According to RPBE against the same mixture relaxed again, Ni2Al2GeSi in Pnma (compare: mixture) has a RPBE formation energy with respect to the mixture of competing phases of 37 meV/atom. According to RPBE against the same mixture relaxed again, rhombohedral CuZnS$_{2}$ in R3m (compare: mixture) has a RPBE formation energy with respect to the mixture of competing phases of 43 meV/atom. At the RPBE against the same mixture relaxed again level, HgGa2O4 in Fd-3m (compare: mixture) shows a RPBE formation energy with respect to the mixture of competing phases of 68 meV/atom. At the RPBE against the same mixture relaxed again level, trigonal Ti$_{7}$Ge$_{2}$N$_{10}$ in P$\bar{3}$m1 (compare: mixture) shows a RPBE formation energy with respect to the mixture of competing phases of 31 meV/atom. At the RPBE against the same mixture relaxed again level, rhombohedral Si$_{13}$C$_{14}$P in R3 (compare: mixture) shows a RPBE formation energy with respect to the mixture of competing phases of 44 meV/atom.